DFT results

rutile germanium oxide, P_i migration, q = +3 | DFT (r2SCAN) (remark: this method missed its lab check) | migration barrier (in all three dimensions): 3.00 eV
orthorhombic Y3SiTe2 (space group #71), (010) surface plane, terminated by Y3SiTe2 over Y3SiTe2 | r2SCAN+rVV10 | tensile surface stress averaged over directions: 1.3 N/m
monoclinic Ba2Sr3As4 (space group #14), N_As defect, site 4e at 0.4 0.53 0.68 | r2SCAN+rVV10 with HSE06 band edges (remark: further charges may be stable) | transition level above valence band (+2/0): 0.01 eV | transition level below conduction band (+2/0): 1.28 eV
monoclinic SrAg2SnSe2S2 (space group #5), (001) surface plane, terminated by a half-occupied layer of Sr over Se, Ag and SnS | r2SCAN+rVV10 | surface energy: 0.45 J/m2
Bi3In4S10 (space group P-1), self-trapped hole | DFT (r2SCAN) | trapping energy: 0.13 eV | level above valence band: 0.39 eV | distortion energy: 0.26 eV
CdIn2SnAs4 (space group I-42m), (001) surface, ending in 2 As over 2 In | r2SCAN+rVV10 | work function: 5.04 eV
rhombohedral NbSeS (space group #160) | r2SCAN+rVV10 | layer strain when freed: 0.0 % | layer spacing in the crystal: 6.27 Å | shortest contact between layers: 3.62 Å
orthorhombic barium tetratitanate (space group #59), Ti_i defect, in the growth that favours it most | r2SCAN with HSE06 band edges (remark: further charges may be stable) | formation energy with Fermi level at valence band top (charge +4): -12.22 eV | formation energy with Fermi level at valence band top (charge +3): -9.01 eV | formation energy with Fermi level at valence band top (charge +2): -5.54 eV | formation energy with Fermi level at valence band top (charge +1): -1.77 eV | formation energy with Fermi level at valence band top (charge 0): 2.05 eV
LiNb6Cl19 (space group Pmma), Nb vacancy, site 4j at 0.19 0.5 0.28 | r2SCAN+rVV10 with HSE06 band edges (remark: further charges may be stable) | unpaired electrons (charge 0): 1 | unpaired electrons (charge -1): 2
calcio-olivine (C2S), Si_i defect | r2SCAN with HSE06 band edges (remark: further charges may be stable) | transition level above valence band (+4/+2): 2.83 eV | transition level below conduction band (+4/+2): 3.10 eV | transition level above valence band (+2/+1): 3.45 eV | transition level below conduction band (+2/+1): 2.48 eV | transition level above valence band (+1/0): 4.71 eV | transition level below conduction band (+1/0): 1.22 eV
hexagonal TiRuP (space group #189), (0001) surface plane, terminated by Ru3P2 over Ti3P | DFT (r2SCAN) | work function: 4.86 eV
PbUO2(SeO3)2 (space group Pmc21), O vacancy, site 4c at 0.35 0.35 0.61, in the growth that favours it most | r2SCAN with HSE06 band edges (remark: further charges may be stable) | formation energy with Fermi level in mid gap: 0.93 eV